We ran r²SCAN on Au2 Mg3 Pd1 Y3 (space group P-62m) and found that its G is 22.9 GPa, its Young modulus is 62.3 GPa, its Poisson's ratio is 0.36, its mass density is 6.94 g/cm3, its bulk modulus is 76.4 GPa and its AU is 0.80.